Calculated properties

Formula; Space group; Theory; Result
RbTmCl4; C2/c; r2SCAN+rVV10; "mean net atomic charge of Rb from Bader analysis 0.88 e; mean net atomic charge of Tm from Bader analysis 2.13 e; mean net atomic charge of Cl from Bader analysis -0.75 e"
tetragonal InNbPd2; P4/mmm; r2SCAN; "mean net atomic charge of Pd from Bader analysis -0.77 e; mean net atomic charge of Nb from Bader analysis 1.03 e; mean net atomic charge of In from Bader analysis 0.51 e"
monoclinic CaMgAsO4F; C2/c; r2SCAN; "mean net atomic charge of Ca from Bader analysis 1.67 e; mean net atomic charge of Mg from Bader analysis 1.78 e; mean net atomic charge of As from Bader analysis 2.82 e; mean net atomic charge of O from Bader analysis -1.35 e; mean net atomic charge of F from Bader analysis -0.89 e"
CsAmS2; R-3m; r2SCAN+rVV10; "mean net atomic charge of Cs from Bader analysis 0.78 e; mean net atomic charge of Am from Bader analysis 1.76 e; mean net atomic charge of S from Bader analysis -1.27 e"
tetragonal Cu3Ni; P4/mmm; r2SCAN; "mean net atomic charge of Ni from Bader analysis -0.06 e; mean net atomic charge of Cu from Bader analysis 0.02 e"
orthorhombic RhGaS3; Pnma; r2SCAN; "mean net atomic charge of Ga from Bader analysis 1.29 e; mean net atomic charge of Rh from Bader analysis 0.63 e; mean net atomic charge of S from Bader analysis -0.64 e"
monoclinic Nb4FeC2S4; P2/m; r2SCAN; "mean net atomic charge of Fe from Bader analysis 1.08 e; mean net atomic charge of Nb from Bader analysis 1.72 e; mean net atomic charge of C from Bader analysis -1.90 e; mean net atomic charge of S from Bader analysis -1.03 e"
orthorhombic Ba3OTe2; Pnma; r2SCAN+rVV10; "mean net atomic charge of Ba from Bader analysis 1.42 e; mean net atomic charge of O from Bader analysis -1.44 e; mean net atomic charge of Te from Bader analysis -1.41 e"
triclinic V5Ti; P-1; r2SCAN; "mean net atomic charge of Ti from Bader analysis 0.86 e; mean net atomic charge of V from Bader analysis -0.17 e"
tetragonal CuNiHf; I4mm; r2SCAN; "mean net atomic charge of Hf from Bader analysis 1.53 e; mean net atomic charge of Ni from Bader analysis -0.88 e; mean net atomic charge of Cu from Bader analysis -0.66 e"
orthorhombic rubidium gallium tetrachloride; Pnma; r2SCAN+rVV10; "mean net atomic charge of Rb from Bader analysis 0.90 e; mean net atomic charge of Ga from Bader analysis 1.66 e; mean net atomic charge of Cl from Bader analysis -0.64 e"
Ti2ICl5; Amm2; r2SCAN+U+rVV10; "mean net atomic charge of Ti from Bader analysis 1.85 e; mean net atomic charge of I from Bader analysis -0.46 e; mean net atomic charge of Cl from Bader analysis -0.65 e"
orthorhombic potassium monoferrite; Pbca; r2SCAN+U; "mean net atomic charge of K from Bader analysis 0.85 e; mean net atomic charge of Fe from Bader analysis 1.77 e; mean net atomic charge of O from Bader analysis -1.31 e"
La[B(OH)4](SO4)·H2O; P-1; r2SCAN+rVV10; "mean net atomic charge of La from Bader analysis 2.35 e; mean net atomic charge of H from Bader analysis 0.63 e; mean net atomic charge of B from Bader analysis 2.44 e; mean net atomic charge of S from Bader analysis 4.08 e; mean net atomic charge of O from Bader analysis -1.41 e"
monoclinic Ir2CoGe4; C2/m; r2SCAN; "mean net atomic charge of Co from Bader analysis -0.18 e; mean net atomic charge of Ir from Bader analysis -0.77 e; mean net atomic charge of Ge from Bader analysis 0.43 e"
CuGaTiSe3; Cmcm; r2SCAN; "mean net atomic charge of Cu from Bader analysis 0.34 e; mean net atomic charge of Ga from Bader analysis 0.64 e; mean net atomic charge of Ti from Bader analysis 1.69 e; mean net atomic charge of Se from Bader analysis -0.89 e"
orthorhombic AuZr3C; Cmcm; r2SCAN; "mean net atomic charge of Zr from Bader analysis 1.48 e; mean net atomic charge of Au from Bader analysis -2.16 e; mean net atomic charge of C from Bader analysis -2.28 e"
Mg30NiAlO32; P4/mmm; r2SCAN+U; "mean net atomic charge of Mg from Bader analysis 1.74 e; mean net atomic charge of Ni from Bader analysis 0.64 e; mean net atomic charge of Al from Bader analysis 2.57 e; mean net atomic charge of O from Bader analysis -1.74 e"
rhombohedral PuCd2NaO6; R3; r2SCAN+U; "mean net atomic charge of Na from Bader analysis 0.89 e; mean net atomic charge of Cd from Bader analysis 1.36 e; mean net atomic charge of Pu from Bader analysis 2.73 e; mean net atomic charge of O from Bader analysis -1.06 e"
SrMgAu2; R-3m; r2SCAN; "mean net atomic charge of Sr from Bader analysis 1.42 e; mean net atomic charge of Mg from Bader analysis 1.51 e; mean net atomic charge of Au from Bader analysis -1.47 e"
orthorhombic In4BaTe7; Pmn21; r2SCAN+rVV10; "mean net atomic charge of Ba from Bader analysis 1.51 e; mean net atomic charge of In from Bader analysis 0.80 e; mean net atomic charge of Te from Bader analysis -0.67 e"
tetragonal Ni3MgCa2Ge4; P-4m2; r2SCAN; "mean net atomic charge of Ca from Bader analysis 1.39 e; mean net atomic charge of Mg from Bader analysis 1.55 e; mean net atomic charge of Ni from Bader analysis -0.51 e; mean net atomic charge of Ge from Bader analysis -0.70 e"
trigonal HgAg2Rb3Cl9; P-3m1; r2SCAN+rVV10; "mean net atomic charge of Rb from Bader analysis 0.89 e; mean net atomic charge of Ag from Bader analysis 0.83 e; mean net atomic charge of Hg from Bader analysis 0.95 e; mean net atomic charge of Cl from Bader analysis -0.59 e"
RhIrTaO6; P42nm; r2SCAN; "mean net atomic charge of Rh from Bader analysis 1.50 e; mean net atomic charge of Ir from Bader analysis 1.83 e; mean net atomic charge of Ta from Bader analysis 3.01 e; mean net atomic charge of O from Bader analysis -1.06 e"
C24H20N2O10Pb2; P-1; r2SCAN+rVV10; "mean net atomic charge of N from Bader analysis -1.28 e; mean net atomic charge of H from Bader analysis 0.17 e; mean net atomic charge of Pb from Bader analysis 1.49 e; mean net atomic charge of C from Bader analysis 0.36 e; mean net atomic charge of O from Bader analysis -1.25 e"
Sr2Ag6Al3; R-3c; r2SCAN; "mean net atomic charge of Sr from Bader analysis 1.41 e; mean net atomic charge of Ag from Bader analysis -0.92 e; mean net atomic charge of Al from Bader analysis 0.89 e"
rhombohedral Co12NdB6; R-3m; r2SCAN; "mean net atomic charge of Nd from Bader analysis 1.70 e; mean net atomic charge of Co from Bader analysis 0.05 e; mean net atomic charge of B from Bader analysis -0.39 e"
orthorhombic MgYCsS3; Cmcm; r2SCAN+rVV10; "mean net atomic charge of Cs from Bader analysis 0.83 e; mean net atomic charge of Y from Bader analysis 2.03 e; mean net atomic charge of Mg from Bader analysis 1.66 e; mean net atomic charge of S from Bader analysis -1.51 e"
orthorhombic Ga4Pt5Ba2; Fmmm; r2SCAN; "mean net atomic charge of Ba from Bader analysis 1.33 e; mean net atomic charge of Pt from Bader analysis -0.93 e; mean net atomic charge of Ga from Bader analysis 0.50 e"
monoclinic Ti2NpLi3Se6; C2/m; r2SCAN; "mean net atomic charge of Li from Bader analysis 0.90 e; mean net atomic charge of Np from Bader analysis 1.78 e; mean net atomic charge of Ti from Bader analysis 1.61 e; mean net atomic charge of Se from Bader analysis -1.28 e"
triclinic ReAg2CsBr8; P-1; r2SCAN+rVV10; "mean net atomic charge of Cs from Bader analysis 0.86 e; mean net atomic charge of Ag from Bader analysis 0.57 e; mean net atomic charge of Re from Bader analysis 1.49 e; mean net atomic charge of Br from Bader analysis -0.44 e"
FeVO4; I-4; r2SCAN+U; "mean net atomic charge of Fe from Bader analysis 1.94 e; mean net atomic charge of V from Bader analysis 2.34 e; mean net atomic charge of O from Bader analysis -1.07 e"